PBEsol predicts that a (001)-oriented surface of BaCuAs (space group P2₁3) (13.2 Å film) has a surface energy of 0.69 J/m2.

SevenNet-0 (machine-learned potential) gives a (110)-oriented surface of PdTl₂F₆ (space group Fm3̄m) (12.1 Å film) a surface energy of 0.12 J/m2.

HSE12s gives the (11-20) surface of ZrNbRuC (space group P-6m2) (6.2 Å film) a WF of 3.46 eV.

vdW-DF2 gives Ba₂CoSi₂O₇ (space group P4̄2₁m) a highest spin magnetic moment among all atomic sites of 2.551 Bohr magnetons.

LDA+U gives a (112̄0)-oriented surface of CoOsF₆ (space group R3̄) (5.2 Å film) a highest spin magnetic moment among all atomic sites of 2.799 Bohr magnetons.

HSE06 gives K₂H₂SSe (space group P1̄) a median of the energy distribution of optical transitions of 8.924 eV.

HSE06 gives a (100)-oriented surface of CuTa₂O₆ (space group P1̄) (10.9 Å film) (remark: not the ground state) a CBM depth below vacuum of 3.99 eV.

r²SCAN gives a substitutional Hf impurity at the Y site in YCuO₃ (space group Pnma) (1 in 8) (remark: doubtful) a substitutional energy of -1.05 eV.

PBEsol predicts that Al₃GaSe₃S₂ (space group Cm) has a formation energy of -0.71 eV atom⁻¹.

PBEsol predicts that TaVMn₂Ir₂Al₂ (space group P4̄m2) has a DOS within ~0.4 eV of EF of 0.332 states/eV per atom.

PBEsol gives Cu substituting for Zn (site 3 of 3) in MgZn3Se3Te (space group R3m) (1 in 12) (remark: doubtful: the moment doesn't fit the electron count, so bands are partly filled on this k-mesh) a theoretical largest energy gap near the Fermi level of 0.444 eV and a theoretical HOMO-LUMO energy gap ΔEHL of 0.000 eV.

PBEsol gives a substitutional Sb impurity at the Si site in Sc₅Si₂Bi (space group Fmmm) (1 in 8) a DOS within ~0.4 eV of EF of 1.169 states/eV per atom.

PBEsol predicts that Fe₅Sn (space group C2/m) has a formation energy of 0.05 eV atom⁻¹.

mTASK gives a substitutional Bi impurity at the Hg site in K₂HgGeI₆ (space group R3) (1 in 4) a total magnetic moment per cell of 1 Bohr magnetons and a highest spin magnetic moment among all atomic sites of 0.377 Bohr magnetons.

LDA predicts that a (112̄0)-oriented surface of MoRhCo₂ (space group P3m1) (4.0 Å film) has a total magnetic moment per atom of 0.95 μB per atom.

PBEsol predicts that the (10-10) surface of CsVI3 (space group P63/mmc) (20.7 Å film) (remark: not the ground state) has an IP of 2.96 eV.

r²SCAN gives TaW₃Mo₂ (space group P4/mmm) a DOS within ~0.4 eV of EF of 0.419 states/eV per atom, a VRH shear modulus G of 135.3 GPa, a Hill-averaged Young's modulus of 350.1 GPa, a stiffness matrix element C11 of 506.1 GPa, a stiffness matrix element C12 of 175.4 GPa and a stiffness matrix element C13 of 170.8 GPa.

PBEsol predicts that a slab cut parallel to the (110) plane of Zr₂NbIn (about 12 Å thick, with Sn for the outermost In) has an average distance from each atom to its closest neighbor of 2.906 Å, a height difference Δz between the highest and lowest atoms of 10.44 Å and a first-neighbor distance from a substitutional site to the film's host atoms of 3.051 Å.

r²SCAN predicts that Ca₄PbTe₅ (space group I4/mmm) has a formation energy of -1.64 eV atom⁻¹.

r²SCAN+SOC gives Au₄Li₂Pd (space group Immm) (remark: doubtful: it includes the strain energy of another functional's geometry) a formation energy of -0.38 eV atom⁻¹.

HSE06 predicts that a substitutional Pt impurity at the Ni site in NiSe₂ (space group I4₁/amd) (1 in 8) has a DOS within ~0.4 eV of EF of 0.193 states/eV per atom.

PBEsol gives SrSn₂Se₃ (space group P3̄m1) a stiffness matrix element C33 of 77.59 GPa, a stiffness matrix element C44 of 44.80 GPa, a VRH Poisson's ratio of 0.266, an aggregate compressional wave velocity VP of 4.027 km/s, a polycrystalline transverse sound velocity of 2.274 km/s and a Debye temperature (elastic) of 248.3 K.

r²SCAN gives Mg₃Zn₂CdS₃Se₃ (space group Cm) a hole effective mass (harmonic mean over directions) of 0.524 m_e and an enthalpy of mixing ΔH_mix from the Cm end members MgZnSSe and MgCdSSe of 7.382 meV/atom.

r²SCAN predicts that a substitutional Ni impurity at the Ag site in RbAgZnSe₂ (space group C2/m) (1 in 6) has a substitutional energy of 0.87 eV.